{"formula": "Al4PAs2Sb", "sg": "Pm", "case": "-2.25% biaxial strain in the (010) plane", "xc": "GGA-PBEsol", "frequency of the lowest Γ-point optical mode (negative values denote imaginary frequencies) [cm^-1]": 44.31}
{"formula": "NaAg3Cl4", "sg": "P-43m", "xc": "PET-OMat-S (machine-learned potential)", "frequency of the lowest Γ-point optical mode (negative values denote imaginary frequencies) [cm^-1]": 23.51}